Simulation summary

Within r2SCAN on HSE06 geometries, the complex formed by substitutional Hf on the Zr site and the O self-interstitial in monoclinic zirconium(IV) oxide (space group P2_1/c) (charge -1, spin 1/2, about C1 symmetry, nucleus: Zr with 8 O at 2.06 to 2.37 Å, 2.35 Å from the atom with the most spin) (remark: this charge is never the stable one) is found to have a quadrupole interaction constant eQV_zz/h for zirconium-91 of -32.6 MHz and a spin density integrated over the atom's Voronoi cell of -0.005 electrons.